{"compound": "clean Ir(111) surface", "system": "band of the antisymmetric C-H stretch of CH2 bonded to C and Zn (mixed with the antisymmetric C-H stretch of CH3 bonded to C; one mode per cell) at the reacting site after the step ZnEt2 → ZnEt* + Et*, supercell cross-section 1.0 nm²", "method": "r²SCAN+rVV10", "remark": "noisy force constants; the product may have lower forms", "Cartesian force constant between the bond's two atoms (along the bond) [eV/Å²]": 29.6, "share of the named motion in the band [%]": 75}